| Crystal | Method | Remark | ΔE_rxn (species adsorbed separately) [eV] |
|---|---|---|---|
| reaction Hf(cyclo[C(CH2)CHCHCHCH])(MeCp)* → Hf(MeCp)* + cyclo[C(CH2)CHCHCHCH]* on Si-terminated HfSi(210) (axes b < c < a) | RPBE//rev-vdW-DF2 | this method puts whole depositions too far uphill; an adsorbate's ring lies on the surface, and has nearly left its metal | 0.09 |